Crystal & Space group & System & Functional & Gap of the paramagnet by DMFT [eV] & Paramagnet's largest lasting local moment along one axis by DMFT [μB] & Largest instantaneous local moment along one axis by DMFT [μB] \\
\hline
monoclinic LiTiP2Se6 & C2 & double counting: following, kelvin: 600 & PBEsol+DMFT at 600 K, paramagnetic & 0.0 & 1.0 & 1.54 \\